adsorbate-free Co(0001), surface Co atom (bonded to 9 Co, and to C and N of the adsorbate; 0.1 Å below the adsorbate-free surface's top heavy atom) beside intact adsorbed benzotriazole, at a coverage of 1.19/nm² / RPBE ΔSCF on r2SCAN+rVV10 geometries (remark: its lab check passed, but had no case like this; about the mean of a spin-split line) / core-level Co 2p3/2 binding-energy shift (relative to the substrate's own line) -0.24 eV